An O atom (bonded to 2 In and 1 Ga; to 3 In and 1 Ga without the defect; 1.84 Å from the defect) at interstitial H (charge -1; as a hydroxyl; nearest metals In at 2.5 Å, Zn at 2.6 Å, In at 2.6 Å, Ga at 2.8 Å and Zn at 2.8 Å) in non-crystalline InGaZnO₄ formed by cooling at 3 kelvin per picosecond was studied in LAK on r²SCAN geometries (remark: such values missed their lab check; a learned potential made the glass; it may ionize in a larger cell; metals trap two of the electrons, and in HSE06 such forms are almost never as stable as charge +1), where its ¹⁷O NMR quadrupolar coupling parameter C_Q equals 2.73 MHz.